Calculated properties

Within r2SCAN+D3(BJ), a neutral H interstitial in N2NbZr in P63mc (32-atom cell, chemical potentials of the pure elements) (remark: doubtful) is found to have a ΔEf of 1.04 eV.
A neutral Zr interstitial in MgZr3Pt2PdIn2 in Cm (27-atom cell, from the pure elements) was studied in PET-OMat-S (machine-learned potential) (remark: doubtful), where its ΔEf equals 3.24 eV.